MgLa$_3$Bi$_5$ [P6$_3$/mcm] by DFT (PBEsol) -> lattice constant a 9.709 Å, lattice constant c 6.503 Å
TaNbMo$_2$ [P4/mmm], (110) surface plane, t$_{film}$ = 9.0 Å by optB88-vdW -> density of states within about 0.2 eV of the Fermi level 0.935 states/eV per atom
Ba$_2$Sc$_2$Sb$_2$P [I4/mmm], (100) surface plane, t$_{film}$ = 12.3 Å by DFT (r2SCAN) -> mean distance to the nearest neighbour 2.832 Å, distance between the film's outermost nuclei 10.41 Å, shortest distance between two atoms 2.447 Å
gamma-H$_4$NI by r2SCAN+D3(BJ) -> shear modulus (Hill average) 8.61 GPa, Young's modulus (Hill average) 21.42 GPa, elastic constant C11 25.66 GPa, elastic constant C12 14.10 GPa, elastic constant C13 5.20 GPa, elastic constant C33 26.11 GPa